We ran PBEsol on a (100)-oriented surface of ScCoBN [P4/nmm] (6.6 Å thick) and found that its surface energy is 2.6 J/m².

We ran SevenNet-l3i5 (machine-learned potential) on a (100)-oriented surface of Fe₃Co [P4/nmm] (8.4 Å thick) and found that its surface energy is 2.8 J/m².

When the (110) surface of YZn4Ga2 [Cmmm] (11.6 Å film) is calculated with PET-MAD-S 1.6 (machine-learned potential), the surface energy is 1.2 J/m².

When a (101)-oriented surface of SrGa₆ [P4/nbm] (4.8 Å thick) is calculated with SevenNet-l3i5 (machine-learned potential) (remark: doubtful: the cells may differ in a second way, such as a distortion that only some of them made, so their differences needn't come from the stated change), the surface energy is 0.4 J/m².

We ran HSE06 on a (101)-oriented surface of YTi₂Rh₃ [P4/mmm] (8.8 Å thick) (remark: doubtful: it includes the strain energy of another functional's geometry) and found that its surface energy is 2.1 J/m².

When a (0001)-oriented surface of ScPt₃Ga₃ [R-3] (11.7 Å thick) is calculated with optPBE-vdW (remark: doubtful: it includes the strain energy of another functional's geometry), the surface energy is 1.3 J/m².

When a (100)-oriented surface of Pb₄SnSe₅ [C2/m] (6.2 Å thick) is calculated with PBEsol, the surface energy is 0.5 J/m².

When the (001) surface of Sr2Ga3 [Cmcm] (4.3 Å film) is calculated with PBEsol, the surface energy is 0.8 J/m².

When the (100) surface of TaRh2Ni [I4/mmm] (7.7 Å film) is calculated with LDA (VWN) (remark: doubtful: it includes the strain energy of another functional's geometry), the surface energy is 2.9 J/m².

When a (100)-oriented surface of ScTaCo₂Bi₂ [Pmn2₁] (4.3 Å thick) is calculated with HSE06 (remark: doubtful: it includes the strain energy of another functional's geometry), the surface energy is 1.5 J/m².

We ran PET-MAD-S 1.6 (machine-learned potential) on a (11-20)-oriented surface of SrMgAg₂Zn₂ [P-3m1] (9.0 Å thick) and found that its surface energy is 0.8 J/m².

When the (001) surface of CaCo4Sn6 [I-42m] (9.3 Å film) is calculated with mBEEF (remark: doubtful: it includes the strain energy of another functional's geometry), the surface energy is 1.1 J/m².

We ran SOGGA on a (110)-oriented surface of Ni₃Te₂Se₄ [C2/m] (7.2 Å thick) (remark: doubtful: it includes the strain energy of another functional's geometry) and found that its surface energy is 0.9 J/m².

When a (010)-oriented surface of Zn₂SeTe [Cm] (10.4 Å thick) is calculated with Stillinger-Weber (force field), the surface energy is 0.8 J/m².

We ran PET-MAD-S 1.6 (machine-learned potential) on a (10-10)-oriented surface of NiAs-type PdTe (14.4 Å thick) and found that its surface energy is 0.4 J/m².

When a (110)-oriented surface of Pd₈AgTe₂ [C2/m] (7.8 Å thick) is calculated with LDA (remark: doubtful: it includes the strain energy of another functional's geometry), the surface energy is 1.6 J/m².